r²SCAN predicts that Al2C2Ti3V (P3m1, trigonal) has a lattice constant a of 3.008 Å and a lattice constant c of 13.58 Å.

PBE gives an Au dopant on a Ni site in Co3NiSi4 (R3, rhombohedral) (1/4 substitution) a lattice constant a of 6.330 Å, a lattice constant c of 7.810 Å, a mean distance from the doped site to its 13 nearest neighbours of 2.647 Å and a change in volume per atom of 2.749 %.